{"compound": "AuAl2", "space_group": "Fm-3m", "system": "Ag migration by the vacancy mechanism, on Al's site, paired with a vacancy of Al", "method": "PBEsol on r²SCAN geometries", "remark": "not checked against measurements; activation energies built on it missed their lab check", "activation energy for migration in three dimensions [eV]": 0.94, "E_saddle,max (solute hops) − E_min (solute–vacancy pair) [eV]": 0.78}
{"compound": "the transition state of the gas-phase silylation Mo(CH2CHCH2)Cp(CO)2 + SiH2Cl2 → Mo(SiHCl2)Cp(CO)2 + CH3CHCH2", "system": "singlet path", "method": "ωB97X-D3(BJ)", "imaginary frequency magnitude [1/cm]": 428, "r_Mo–H (extra reactant–reactant bond) [angstrom]": 1.70, "Mayer bond order of the additional Mo–H bond between the two reactants": 0.43, "r_C–Si (extra reactant–reactant bond) [angstrom]": 2.60, "Mayer bond order of the additional C–Si bond between the two reactants": 0.13, "Hirshfeld charge of the first reactant fragment [e]": 0.18}
{"compound": "SiH2(NEt2)2 adsorbed on fluorinated rutile SnO2(110), with 4.7 terminal F and 4.7 bridging F per nm²", "system": "coverage 0.58 per nm², intact", "method": "r²SCAN+rVV10", "remark": "the gap nearly closes, so it's sensitive to the cell and method; at best metastable, as a reacted form is lower in r2SCAN+rVV10", "minimum non-bonding separation of adsorbate H from surface F [angstrom]": 2.27, "largest change in Si-N bond length on adsorption [angstrom]": 0.042, "largest change in Si-H bond length on adsorption [angstrom]": -0.016, "largest change in C-C bond length on adsorption [angstrom]": -0.013}
{"compound": "Zn_Zr substitutional defect in amorphous Ru₅₀Zr₅₀", "system": "mean over sites", "method": "PBEsol on r²SCAN geometries", "remark": "not checked against measurements; a learned potential made the glass; only 1 site gave a value", "formation energy of the substitutional atom, bulk Zn and Zr references [eV]": 1.18}
{"compound": "WSi₂ (tungsten silicide)", "space_group": "I4/mmm", "system": "beryllium interstitial", "method": "PBEsol on r²SCAN geometries", "remark": "not checked against measurements; may not be converged with the cell's size", "solution energy of Be relative to bulk Be [eV]": 2.50}
{"compound": "reaction Al(CH₃)₃I* + ZrI₃* → Al(CH₃)₂I* + Zr(CH₃)I₃* on D0₂₃-structured ZrAl₃(110) with Al termination", "method": "rev-vdW-DF2", "remark": "this method missed its lab check; an adsorbate has partly split; the saddle is only one stage's, and another may be higher; the barrier may be too low, as DFT didn't follow the whole path; DFT didn't follow the whole path", "activation barrier with respect to the separately adsorbed reactants [eV]": 0.36}
{"compound": "gaseous BiC4H10 in the saturated vapor over solid Bi2(Et)4", "system": "molecular crystal, space group P21/c, 2 formula units per primitive cell", "method": "rev-vdW-DF2", "remark": "this method missed its lab check on differences between like compounds; melting and decomposition are ignored; this method overstates metal-organics' vapor pressures, on average over tenfold; this functional's sublimation energies depend on the pseudopotentials", "mole fraction at the temperature giving a vapor pressure of 1 Torr": 5.4e-09}
{"compound": "AlAs (F-43m) with 6.25% of the Al atoms replaced by Be (1.4×10²¹ cm⁻³)", "system": "periodic array of neutral dopants, at the undoped r2SCAN lattice, no spin-orbit coupling", "method": "HSE06 on r²SCAN geometries", "remark": "not checked against measurements", "Fermi level position below the valence band maximum of the undoped host at the same hole concentration with a jellium background [eV]": 0.241}
{"compound": "Ca-doped t-ZrO₂ (P42/nmc) with 3.12% cation substitution, 1.56% charge-compensating and 3.12% uncompensated O vacancies per O site", "system": "stress-free, one quasi-random Zr31CaO61 cell", "method": "r2SCAN meta-GGA", "remark": "the same calculation in r2SCAN+rVV10 missed its lab check", "energy relative to the polar orthorhombic Pca2_1 phase [meV per formula unit]": 12.3}
{"compound": "reaction Ru(acac)2(CO)2* → Ru(CH3C(O)CC(CH3)O)(acac)(CO)2* + H* on Al-terminated RuAl(100) precovered with 1.9 acac per nm²", "system": "1.61 nm² cell, acac: acetylacetonate", "method": "harmonic transition-state theory on r²SCAN+rVV10//rev-vdW-DF2", "remark": "the same calculation in rev-vdW-DF2 missed its lab check on clean surfaces' barriers; an adsorbed state may be short-lived; may be too fast, as any rise to the separated fragments isn't counted", "log10 kf(200 °C) in s⁻¹": 8.5, "log10 kf(300 °C) in s⁻¹": 9.2, "log10 kf(400 °C) in s⁻¹": 9.7}
{"compound": "alpha-quartz GeO2", "space_group": "P3121", "system": "F on O's site next to a vacancy of O, charge 0, spin 1/2, about C1 symmetry, nucleus: O with 2 Ge at 1.73 to 1.78 Å, 1.78 Å from the atom with the most spin, the higher in isotropic coupling's size of 2 such", "method": "r²SCAN on HSE06 geometries", "remark": "this charge is never the stable one", "e²qQ/h for ¹⁷O [MHz]": -6.92, "net spin within the atom's Voronoi cell [electrons]": 0.077}
{"compound": "gas-phase dissociative ionization e⁻ + GaH2(hmds) → GaH(hmds)⁺ + H + 2 e⁻", "system": "hmds: bis(trimethylsilyl)amido", "method": "ωB97M-V//ωB97X-D3(BJ)", "remark": "not checked against measurements", "0 K thermochemical limit for the reaction [eV]": 9.21}
{"compound": "α-cristobalite SiO₂(101) at a hydroxyl coverage of 4.9 nm⁻² (one OH per silanol Si)", "system": "reaction O-Si(SiCl3)Cl2* + glycol → O-Si(SiCl3)Cl(OCH2CH2OH)* + HCl (co-reactant's ligand exchange; following O-H* + Si2Cl6 → O-Si(SiCl3)Cl2* + HCl; the grafted Si is bonded to one O of the surface; SiCl3 = trichlorosilyl), 1.63 nm² cell", "method": "transition-state theory on r²SCAN+rVV10", "remark": "this method missed its lab check on barriers; a higher saddle may lie on the way", "log10 of the first-order rate constant in s⁻¹ for barrier crossing from the adsorbed state at 400 °C": 8.6}
{"compound": "amorphous indium-zinc oxide (2:1 In:Zn)", "system": "H atom (neighbours In at 1.88 Å (which has 5 O), In at 2.11 Å (5 O); nearest O at 2.73 and 2.87 Å) at an O vacancy holding one H (charge +1; as H on metal; the missing O was bonded to 3 In and 1 Zn; nearest metals In at 2.1 Å, In at 2.2 Å, In at 2.5 Å, Zn at 2.7 Å and In at 3.6 Å)", "method": "HSE06 on r²SCAN geometries", "remark": "such values missed their lab check, which had only other elements; a learned potential made the glass; includes a lasting rearrangement of the glass", "NQCC C_Q for ²H [MHz]": 0.050, "quadrupole asymmetry parameter η": 0.06}
{"compound": "acetic acid-assisted hydrolysis of the Si-N bond of Si(OH)₃-N(SiH₃)₂ (a cluster model of silicon nitride) in aqueous solution", "system": "3 further explicit waters, etchant at 1 mol/L, an alternative to the lowest path found, associative path", "method": "LC-ωPBE-D3(BJ)/SMD//B3LYP-D4", "remark": "this method missed its lab check; ωB97M-V's Si-N barriers are far below those from measured etch rates", "largest free energy barrier at 25 °C measured from the reactants or any preceding minimum [kJ mol⁻¹]": 83.7}
{"compound": "Li1 Rh3", "space_group": "Imm2", "method": "RPBE", "remark": "not checked against measurements", "Fermi surface area (both spin channels included) [Å⁻²]": 45.4, "Fermi velocity averaged over the Fermi surface [×10⁵ m/s]": 5.09, "Fermi-level DOS per atom [states/(eV atom)]": 0.933}
{"compound": "clean (111) surface of rhodium", "system": "C atom (in CH3S; bonded to 3 H and S) of reacted MeSH (split into CH3S (on Rh) and H (on Rh)), coverage 1.01 per nm²", "method": "RPBE ΔSCF on r²SCAN+rVV10 geometries", "remark": "not checked against measurements; other products may be lower", "core-level C 1s binding-energy shift (relative to C bonded to 3 H and S in gaseous MeSH, after adding the adsorbate-free surface's work function) [eV]": -1.63}
{"compound": "N3 Nb4", "space_group": "I4/mmm", "system": "vacancy-mediated nickel diffusion, on Nb's site, paired with a vacancy of Nb", "method": "optB86b-vdW on r²SCAN geometries", "remark": "the same calculation in r2SCAN missed its lab check; a lower path may be missing", "Ea for diffusion at constant cv [eV]": 2.95}
{"compound": "aqueous conversion of [Fe(C3H3O4)(H2O)5]⁺ (octahedral, quintet, ligand bound by 1 carboxyl O, protonated at carboxyl O) to [Fe(C3H3O4)(H2O)3]⁺ (trigonal bipyramidal, quintet, ligand bound by 2 carboxyl O, protonated at carboxyl O)", "system": "balanced by liquid water; ligand, in any protonation state: malonate", "method": "ωB97M-V/SMD//B3LYP-D4 with no outer waters", "remark": "not checked against measurements", "standard Gibbs energy change (ΔG°, 25 °C) [kJ mol⁻¹]": 9.7}
{"compound": "Zr in place of one Mo atom 5.2 Å below the Mo(111) surface", "method": "RPBE on rescaled rev-vdW-DF2 geometries", "remark": "the same calculation in rev-vdW-DF2 missed its lab check on pure metals", "substitutional energy of Zr at the Mo site (μ_Zr and μ_Mo from the pure solids) [eV]": 0.12}
{"compound": "InGaZnO₄ (indium gallium zinc oxide)", "space_group": "P2/m", "system": "lithium on the zinc site adjacent to aluminum on the zinc site, Ga and Zn ordered in rows, charge +1, spin 1/2, about C1 symmetry, nucleus: O with 1 Ga at 1.92 Å, 1 Li at 2.01 Å and 1 Zn at 2.04 Å, with the most spin", "method": "HSE06 hybrid DFT", "smallest-magnitude principal value of the ¹⁷O hyperfine tensor [MHz]": 75.5, "intermediate-magnitude principal value of the ¹⁷O hyperfine tensor [MHz]": 77.0, "¹⁷O HFC principal value Aii (greatest in magnitude) [MHz]": -301, "core-polarisation term of the isotropic ¹⁷O HFCC [MHz]": 108}
{"compound": "3C-SiC", "space_group": "F-43m", "system": "Al on Si's site next to B on Si's site, 3C polytype, charge -1, spin 1/2, about Cs symmetry, nucleus: C with 1 B at 1.86 Å and 3 Si at 1.88 to 1.89 Å, 2.74 Å from the atom with the most spin", "method": "PBEsol on HSE06 geometries", "isotropic ¹³C hyperfine coupling constant [MHz]": 41.7, "dipolar ¹³C hyperfine coupling constant T (A∥ = a_iso + 2T) [MHz]": 12.9, "net spin within the atom's Voronoi cell [electrons]": 0.130}
{"compound": "the reaction Co(acac)3* → Co(acac)2* + acac* on Si-terminated CoSi2(111) precovered with 6.1 H per nm²", "system": "1.49 nm² cell, acac: acetylacetonate", "method": "harmonic transition-state theory on RPBE//rev-vdW-DF2", "remark": "DFT didn't follow the whole path; may be too fast, as any rise to the separated fragments isn't counted; the reactant is unbound in this method, so this means little", "log10 kf(200 °C) in s⁻¹": 11.4, "log10 kf(300 °C) in s⁻¹": 11.9, "log10 kf(400 °C) in s⁻¹": 12.3}
{"compound": "the reaction CCHCHCC* → CHCHC* + C2* on Sc/Si-terminated ScSi(010) (axes c < a < b)", "method": "rev-vdW-DF2", "remark": "not checked against measurements", "reaction energy at infinite separation of the adsorbed species [eV]": -0.15}
{"compound": "the second transition state in the aqueous oxidation of the Si-Si bond of SiH-Si at a corner of a ten-atom cage cut from silicon and capped with H, as on a (111) face (a cluster model of silicon) by H2O2 with NH3", "system": "3 further explicit waters, etchant at 1 mol/L, its parts already together, multistep oxidation; at this point: Si-O forms, Si-Si breaks and O-O breaks", "method": "ωB97M-V/SMD//B3LYP-D4", "Wiberg bond order (WBO) of the silicon–silicon bond to the leaving group": 0.63, "IAO partial charge of the central Si [e]": -0.07, "IAO atomic charge on the departing Si atom [e]": 0.61, "forming-bond Si–O Wiberg index": 0.12}
{"compound": "V_O–H pair near the amorphous Al₂O₃/β-Ga₂O₃(2̄01) heterointerface", "system": "3.1 Å into the amorphous Al2O3 from interface 1", "method": "HISS", "remark": "one site in one model; a lower structure may be missing; not checked against measurements", "binding energy (positive if bound) relative to a free H atom (Fermi level at the CBM of β-Ga2O3) [eV]": 3.32}
{"compound": "(111) face of bare iridium", "system": "ordered monolayer of the carboxylic acid C13H10O2 (R-COOH → RCOO* + ½ H2, R = biphenyl-4-yl)", "method": "rev-vdW-DF2", "remark": "this kind of calculation missed its lab check", "molecular areal density of lowest energy per molecule (candidates 3.93, 4.49 and 5.24) [molecules/nm²]": 4.49}
{"compound": "amorphous indium gallium zinc oxide with an atomic ratio of In:Ga:Zn = 5:1:6", "system": "In atom (bonded to 5 O; 3.15 Å from the defect) at interstitial H (charge +1; as a hydroxyl; nearest metals In at 2.6 Å, In at 2.7 Å, In at 2.7 Å, Zn at 2.9 Å and Ga at 2.9 Å)", "method": "r2SCAN meta-GGA", "remark": "such values missed their lab check, which had only other elements; a learned potential made the glass; includes a lasting rearrangement of the glass", "C_Q(¹¹⁵In) [MHz]": 111, "quadrupole asymmetry parameter η": 0.73}
{"compound": "amorphous indium-gallium oxide (1:2 In:Ga)", "system": "Ga atom (bonded to 4 O; 2.00 Å from the defect) at an O vacancy holding one H (charge -1; as H on metal; the missing O was bonded to 3 Ga; nearest metals Ga at 2.0 Å, Ga at 2.0 Å, Ga at 2.6 Å, In at 3.2 Å and Ga at 3.3 Å)", "method": "r2SCAN meta-GGA", "remark": "not checked against measurements; a learned potential made the glass; metals trap two of the electrons, and in HSE06 such forms are almost never as stable as charge +1; without the cell's charged background, about 0.2 eV higher per unit of positive charge; with the core hole its sign may differ", "initial-state Ga 1s binding energy relative to the average for gallium in the defect-free film [eV]": -0.28, "Ga 1s BE shift (initial state only, same atom, defective minus pristine) [eV]": -0.27}
{"compound": "outward diffusion of H at the Mo/Si-terminated tetragonal MoSi2(110) surface", "system": "1.9 H atoms/nm², from its most stable site up to 2.15 Å deep to that on the surface, no tunneling", "method": "rev-vdW-DF2 + harmonic transition-state theory", "remark": "not checked against measurements", "log10 of the rate coefficient in 1/s at 200 °C": 11.1, "log10 of the rate coefficient in 1/s at 300 °C": 11.5, "log10 of the rate coefficient in 1/s at 400 °C": 11.7}
{"compound": "a Ge dangling bond (backed by two Si and one Ge) near the interface of SiO2 on relaxed Si0.25Ge0.75(001)", "system": "0.9 Å into the Si0.25Ge0.75 from interface 1, total charge 0, reaction: Ge• + HF → Ge-F + H", "method": "HISS", "remark": "one path at one site in one model; an end point may not be fully relaxed; not checked against measurements", "asymptotic reaction energy (separated reactants to separated products) [eV]": 1.02}
{"compound": "amorphous indium gallium zinc oxide with an atomic ratio of In:Ga:Zn = 1:3:6", "system": "O atom (bonded to 1 In, 1 Ga and 2 Zn at 1.87 to 2.15 Å), defect-free, quenched sample 8", "method": "r2SCAN meta-GGA", "remark": "such values missed their lab check; a learned potential made the glass", "¹⁷O quadrupole coupling C_Q (eQV_zz/h) [MHz]": 2.58, "quadrupole asymmetry parameter η": 0.59}